DFT results

CuYTe2 (P2/m, no. 10), point defect P_Te (next to 2 Cu), substitution level 1/16 | PET-MAD-S 1.6+D3(BJ) (machine-learned potential) | substitution energy 0.44 eV
Ba2CdAsBi (Cmc21, no. 36), point defect Ge_As, substitution level 1/6 | PET-OMat-S (machine-learned potential) | substitution energy 1.41 eV
Al2In5Sb7 (Cm, no. 8), point defect Hg_Al (site 1 of 2), substitution level 1/6 | DFT (LDA) (remark: doubtful: it includes the strain energy of another functional's geometry) | substitution energy 0.71 eV
MAX-phase GaTi2C, point defect Pt_Ti, substitution level 1/16 | DFT (r2SCAN) | substitution energy 2.33 eV
Al2CuTi3 (P2/m, no. 10), point defect Mn_Cu, substitution level 1/4 | MACE-MPA-0 (machine-learned potential) | substitution energy -0.16 eV
PdPt6Mo (P4/mmm, no. 123), point defect Au_Pt (next to 4 Pd and 8 Pt), substitution level 1/24 | DFT-PBEsol | substitution energy 0.34 eV
ZnIrNb (P-62m, no. 189), point defect Li_Zn, substitution level 1/9 | r²SCAN+SOC (remark: doubtful: it includes the strain energy of another functional's geometry) | substitution energy 0.67 eV
HgCd3S4 (P-4m2, no. 115), point defect I_S (next to 4 Cd), substitution level 1/16 | MS1 (remark: doubtful: it includes the strain energy of another functional's geometry) | substitution energy 1.09 eV
europium(II) iodide (P21/c, no. 14), point defect Te_I (4-fold site), substitution level 1/16 | DFT-PBEsol | substitution energy 0.87 eV
Sn2AsTe (R-3m, no. 166), point defect P_Te, substitution level 1/7 | DFT-PBEsol | substitution energy 0.71 eV
Pt2Ni3CuAl6 (Cm), Au substituting for Pt (next to 8 Al, 1 Cu, 4 Ni and 1 Pt), 1 in 6 | optB88-vdW (remark: doubtful: it includes the strain energy of another functional's geometry) | substitution energy 1.56 eV
TiZr3SeTe7 (P3m1, no. 156), point defect I_Te (site 6 of 7), substitution level 1/21 | MS0 (remark: doubtful: it includes the strain energy of another functional's geometry) | substitution energy -0.25 eV
4H-Ag (P63/mmc), Bi substituting for Ag (site 1 of 2), 1 in 48 | DFT (r2SCAN) | substitution energy 0.55 eV
Cr (Pm-3n), Y substituting for Cr (12-fold site), 1 in 32 | AM05 (remark: doubtful: it includes the strain energy of another functional's geometry) | substitution energy 4.33 eV
TiZr3Hf2N6 (C2/m, no. 12), point defect Sc_Hf, substitution level 1/6 | DFT-PBEsol | substitution energy -0.59 eV
Pd3AuSb8 (R-3), In substituting for Sb (next to 1 Au, 2 Pd and 1 Sb), 1 in 16 | PET-MAD-S 1.6 (machine-learned potential) | substitution energy -0.02 eV
In2SbSe (P4/mmm, no. 123), point defect Bi_In (next to 2 Sb and 4 Se), substitution level 1/16 | DFT (r2SCAN) (remark: doubtful) | substitution energy 0.57 eV
TiAl3-type Pt3V, point defect Cr_V, substitution level 1/9 | DFT-PBEsol | substitution energy 0.94 eV
PdBaGeSi2 (I4mm, no. 107), point defect Pb_Ge, substitution level 1/5 | DFT-PBEsol | substitution energy 0.69 eV
Pt3Si (Pnma, no. 62), point defect Al_Si, substitution level 1/8 | DFT (r2SCAN) | substitution energy -0.59 eV
Ni3IrY2As4 (P-4m2, no. 115), point defect Si_As (site 1 of 3), substitution level 1/16 | DFT-PBEsol | substitution energy -0.35 eV
antiperovskite SnSr3O (Pm-3m, no. 221), point defect Ag_Sr, substitution level 1/24 | r²SCAN+SOC (remark: doubtful: it includes the strain energy of another functional's geometry) | substitution energy 1.84 eV
WNb2CN2 (P-6m2, no. 187), point defect S_N, substitution level 1/8 | PET-MAD-S 1.6 (machine-learned potential) | substitution energy 1.97 eV
niobium digermanide (P3212, no. 153), point defect Mo_Nb, substitution level 1/9 | DFT-PBEsol | substitution energy 0.75 eV
Ga2Fe2YC (P4/mmm, no. 123), point defect La_Y, substitution level 1/4 | OFR2 (remark: doubtful: it includes the strain energy of another functional's geometry) | substitution energy 0.37 eV
SnHgNa2Se4 (I-4, no. 82), point defect Ag_Hg, substitution level 1/4 | PBEsol+D3 (remark: doubtful: it includes the strain energy of another functional's geometry) | substitution energy 0.63 eV
Cr2CuTe4 (I41/amd, no. 141), point defect Fe_Cu, substitution level 1/4 | SevenNet-0 (machine-learned potential) | substitution energy 0.79 eV
Al2In3As2Sb3 (Cm, no. 8), point defect Hg_Al (site 2 of 2), substitution level 1/6 | PBEsol+D3(BJ) (remark: doubtful: it includes the strain energy of another functional's geometry) | substitution energy 0.50 eV
HfGe3O8 (C2/m, no. 12), point defect Si_Ge (site 2 of 2), substitution level 1/9 | hybrid DFT (HSE06) (remark: doubtful: it includes the strain energy of another functional's geometry) | substitution energy -2.89 eV
Cd5HgSe4Te2 (Cm), Bi substituting for Te (next to 3 Cd and 1 Hg), 1 in 6 | hybrid DFT (HSE06) (remark: doubtful) | substitution energy 2.17 eV
MgB7 (Imma), Zn substituting for B (site 1 of 5), 1 in 28 | DFT (r2SCAN) | substitution energy 3.88 eV
AuAl7 (Fm-3m), Zn substituting for Al (next to 12 Al), 1 in 56 | vdW-DF2 | substitution energy 0.20 eV